First-principles data

1. Ba₄As₃ [I-43d], under uniaxial strain of -4.5% in the [001] direction: PBE+D4 DOS within ~0.4 eV of EF 0.641 states/eV per atom, strain energy 13.92 meV per atom, tension-positive uniaxial stress -2.869 GPa